In2CeAs2 (space group P-3m1) was studied in r²SCAN, where its net magnetic moment μ equals 0.27 μB per atom.
Within GGA-PBEsol, GaAl6P7 (space group I-4m2) is found to have a volumetric mass density of 2.605 g/cm³, a mean nearest-neighbor separation of 2.367 angstrom, a length of lattice vector a of 3.867 angstrom, a lattice constant c of 38.24 angstrom and an average P-site bond length (4 nearest neighbors) of 2.367 angstrom.